When a free-standing (100) film of 6 cation layers cut from antipolar orthorhombic (Pbca) HfO2 (indexed on a 10.0 × 5.2 × 5.0 Å cell, at +3% biaxial strain, bare) is calculated with HSE06 on r2SCAN+rVV10 geometries (remark: this method missed its lab check; it may have no barrier to the lower form; only metastable; the k-mesh can miss a band edge), the mean bulk-based ionization potential (IP) of the top and bottom surfaces is 8.80 eV. We ran HSE06 on r2SCAN+rVV10 geometries on an unsupported (100) nanosheet comprising 6 cationic layers of orthorhombic Pca21-ZrO2 (c as the polar axis, uptake of 1 H2O per surface in a 26 Å² cell) (remark: not checked against measurements; sensitive to the arrangement of H; the k-mesh can miss a band edge) and found that its ionisation energy (mean of both faces) is 7.90 eV, its electron affinity χ (two-surface average) is 2.32 eV and its calculated energy gap (counting any surface states) is 5.58 eV. When an unsupported (-101) nanosheet comprising 8 cationic layers of m-Hf0.5Zr0.5O2 (P21/c) (alternating Hf and Zr planes, 1 NH3 adsorbed per 35 Å² cell on each surface) is calculated with one-shot HSE06 on r2SCAN+rVV10 orbitals and geometries (remark: this method missed its lab check; sensitive to the arrangement of H; the k-mesh can miss a band edge), the mean bulk-based ionization potential (IP) of the top and bottom surfaces is 5.22 eV.